[r²SCAN] Ir3Ru in Imm2: average distance d_avg from Ir to the 12 nearest atoms = 2.709 Å